rev-vdW-DF2 gives the reaction Rh(acac)(cod)* → Rh(cod)* + acac* on Rh(211) precovered with 4.5 Si per nm² (1.78 nm² cell, acac: acetylacetonate, cod: 1,5-cyclooctadiene) (remark: this method missed its lab check on clean surfaces' barriers; the clean surface was searched harder than the layer; only an estimate, as no saddle converged; it binds differently on the clean surface) an energy of the transition state less that on the clean surface, both relative to the gas of 0.42 eV.
HSE06-D3(BJ)//r2SCAN+rVV10 predicts that the etch step (*O)3SiCl + HCl(g) + H2O(g) → (*O)2SiCl2 + *OH + H2O(g) (HCl breaking the Si-O back bond, with H2O as the proton's relay) on α-cristobalite SiO2(101) with 4.9 Cl per nm² (1.63 nm² cell) (remark: r2SCAN+rVV10 missed its lab check on barriers) has an activation barrier (from the adsorbed state) of 1.56 eV, a transition-state energy (relative to the separated reactants) of 0.95 eV and a reverse barrier (from the adsorbed products) of 0.09 eV.
r2SCAN on r2SCAN+rVV10 geometries gives an In atom (bonded to 3 Cl, and to 2 O of the surface) of intact adsorbed InCl3 on amorphous HfO2 with 6.7 OH per nm² (coverage 0.84 per nm²) (remark: one small patch, and a learned potential made the glass) a Bader charge of In (ground state) of 1.79 e, a Bader charge of In (with the core hole, counting its charge) of 2.19 e and an adsorbate's gain of Bader electrons with the core hole (which overstates the charge transfer) of 0.26.
rev-vdW-DF2 gives the band of the O-H stretch of weakly hydrogen-bonded OH bonded to Si (mixed with the O-H stretch of OH bonded to Si; one mode per cell) at the reacting site after the step O-H* + SiMe3(NMe2) → O-SiMe3* + HNMe2 on Si(111) with a full monolayer of OH groups in on-top sites (cell area 1.2 nm²) (remark: an idealized termination; the product may have lower forms) a mean length of the stretching bonds of 0.975 Å.
DD-r2SCAN gives the hafnium-zirconium pair ($\mathrm{Hf_{Al}}$–$\mathrm{Zr_{Al}}$) in wurtzite AlN (space group P6$_{3}$mc) (most stable geometry for each charge state) (remark: not checked against measurements) a lowest principal value of the elastic dipole (positive if it expands the crystal) (charge -1, Fermi level at the valence band top) of 7.9 eV, a middle principal value of the elastic dipole (positive if it expands the crystal) (charge -1, Fermi level at the valence band top) of 35.0 eV and a highest principal value of the elastic dipole (positive if it expands the crystal) (charge -1, Fermi level at the valence band top) of 38.9 eV.
r2SCAN+rVV10 predicts that a monolayer of ZrOF$_{2}$ isostructural with NbOI$_{2}$ (with no polar displacement, on the polar form's lattice) (remark: not checked against measurements; it has no polar well) has an energy relative to the polar form of 0.0 meV per 8-atom cell.
HSE06 at r2SCAN's lattice gives Ga on Mg's site next to N on O's site in MgO (space group Fm-3m) (charge 0, C4v symmetry) a bond length N-Ga (at the defect) of 1.914 Å.
DFT-HSE06 predicts that a gold-on-arsenic substitution ($\mathrm{Au_{As}}$) in As$_{2}$Se$_{3}$ (space group C2/m) (4i lattice site bonded to 3 Se, mean bond length 2.47 Å, formation energies referenced to the elements in their standard phases) (remark: a lower state may be missing; not checked against measurements) has a formation energy with Fermi level in mid gap of 0.69 eV, a most stable charge with Fermi level in mid gap of -2 e, a formation energy with Fermi level at valence band top (charge +2) of 0.50 eV, a formation energy with Fermi level at valence band top (charge +1) of 0.66 eV, a formation energy with Fermi level at valence band top (charge 0) of 0.97 eV and a formation energy with Fermi level at valence band top (charge -2) of 1.71 eV.
HSE06 on r2SCAN geometries gives an O atom (bonded to 1 In and 2 Ga; 3.99 Å from the defect) at an O vacancy holding one H (charge -1; as H on metal; the missing O was bonded to 1 In and 3 Zn; nearest metals In at 1.6 Å, Zn at 2.0 Å, Zn at 2.0 Å, Zn at 2.2 Å and Zn at 3.1 Å) in amorphous multicomponent oxide with In, Ga and Zn cations in a mole ratio of 2:1:3 (remark: such values missed their lab check; a learned potential made the glass; it may ionize in a larger cell; metals trap two of the electrons, and in HSE06 such forms are almost never as stable as charge +1) a quadrupole coupling C_Q of ¹⁷O of 4.98 MHz.
RPBE on r2SCAN geometries gives Mg on Al's site in Ti2AlN (space group P63/mmc) (remark: not checked against measurements) a solution energy (against bulk Mg and bulk Al) of 1.11 eV.
DFT-HSE06 gives In_Al point defect close to the interface of amorphous Al$_{2}$O$_{3}$ on amorphous InGa$_{3}$Zn$_{2}$O$_{8}$ (interface 1, depth 1.4 Å into a-Al$_{2}$O$_{3}$, 4 oxygen neighbors) (remark: one site in one model; shallow levels aren't counted) a stable charge across the gap of amorphous InGa3Zn2O8 of 0.00 e.
rev-vdW-DF2 gives Al(CH$_{3}$)BrCl* → Al(CH$_{3}$)Cl* + Br* on D0₂₃-ZrAl$_{3}$(110), Al-terminated a Al-Br distance in the transition state (breaking bond) of 3.06 Å, a magnitude of the transition state's imaginary frequency (rigid slab) of 43 cm-1, a net Bader charge on the adsorbate in the transition state of -1.19 e and a zero-point correction to the forward barrier of -0.01 eV.